DFT results

Sr₂NiCuP₂ [P-6m2, #187] was studied in r²SCAN (remark: doubtful), where its Drude plasma energy ħω_p along the c axis equals 0.143 eV and its c-axis resistivity–mean free path product equals 3284 10⁻¹⁶ Ω m². Within PBEsol, Zr₂GaC [R-3m, #166] is found to have a Drude plasma energy ħω_p along the c axis of 2.664 eV, a direction-averaged ρλ of 17.04 10⁻¹⁶ Ω m², a basal-plane ρλ of 13.30 10⁻¹⁶ Ω m², a c-axis resistivity–mean free path product of 38.86 10⁻¹⁶ Ω m², a ΔE (vs. R3m phase) of -17.48 meV/atom and a VRH Poisson's ratio of 0.246. Within r²SCAN, Mg₂GeSn [I4/mmm, #139] (remark: doubtful) is found to have a Drude plasma energy ħω_p along the c axis of 7.538 eV. Within r²SCAN, TiAu₂Cu [P4mm, #99] is found to have a Drude plasma energy ħω_p along the c axis of 4.121 eV, a direction-averaged ρλ of 14.25 10⁻¹⁶ Ω m², a basal-plane ρλ of 13.90 10⁻¹⁶ Ω m² and a c-axis resistivity–mean free path product of 15.00 10⁻¹⁶ Ω m². RuCoNiAl₃ [P4mm, #99] (under biaxial strain of -2% in the (001) plane) was studied in PBEsol (remark: doubtful), where its Drude plasma energy ħω_p along the c axis equals 3.513 eV. Within r²SCAN, HfTiSn₂ [P4/mmm, #123] (remark: doubtful) is found to have a Drude plasma energy ħω_p along the c axis of 4.153 eV. Ti₂NiAg [P4/mmm, #123] (at the lattice parameters of Sc₂NiAg) was studied in PBEsol, where its Drude plasma energy ħω_p along the c axis equals 3.457 eV, its direction-averaged ρλ equals 8.956 10⁻¹⁶ Ω m², its basal-plane ρλ equals 7.884 10⁻¹⁶ Ω m² and its c-axis resistivity–mean free path product equals 12.30 10⁻¹⁶ Ω m². Within PBEsol, BaLa [P-6m2] (on the lattice of BaSr) (remark: doubtful) is found to have a Drude plasma energy ħω_p along the c axis of 2.440 eV. HfAgSn [P6₃mc, #186] was studied in PBEsol (remark: doubtful), where its Drude plasma energy ħω_p along the c axis equals 4.577 eV. Within PBEsol, TaZn₃ [P-6m2, #187] (remark: doubtful) is found to have a Drude plasma energy ħω_p along the c axis of 3.914 eV and a c-axis resistivity–mean free path product of 19.55 10⁻¹⁶ Ω m². Within PBEsol, MgAl₅ [P-62m, #189] (at the lattice parameters of MgGa₅) is found to have a Drude plasma energy ħω_p along the c axis of 10.52 eV, a direction-averaged ρλ of 6.273 10⁻¹⁶ Ω m², a basal-plane ρλ of 6.422 10⁻¹⁶ Ω m² and a c-axis resistivity–mean free path product of 5.994 10⁻¹⁶ Ω m². Within PBEsol, BaCaZn₂Ag₂ [P-3m1, #164] (remark: doubtful) is found to have a Drude plasma energy ħω_p along the c axis of 2.689 eV and a c-axis resistivity–mean free path product of 30.81 10⁻¹⁶ Ω m². Within r²SCAN, Zr₂TiC₃ [I4/mmm, #139] (remark: doubtful) is found to have a Drude plasma energy ħω_p along the c axis of 2.974 eV. ZrPtPdZn [I-4m2, #119] was studied in PBEsol (remark: doubtful: two programs disagree under PBEsol), where its Drude plasma energy ħω_p along the c axis equals 1.099 eV and its c-axis resistivity–mean free path product equals 95.18 10⁻¹⁶ Ω m². La₂InCuSi₂ [P-6m2, #187] was studied in r²SCAN (remark: doubtful), where its Drude plasma energy ħω_p along the c axis equals 1.048 eV. Within r²SCAN, TaAgNiCu [I-4m2, #119] (at the lattice parameters of TaRhNiCu) is found to have a Drude plasma energy ħω_p along the c axis of 2.634 eV, a direction-averaged ρλ of 15.03 10⁻¹⁶ Ω m², a basal-plane ρλ of 13.09 10⁻¹⁶ Ω m² and a c-axis resistivity–mean free path product of 21.36 10⁻¹⁶ Ω m².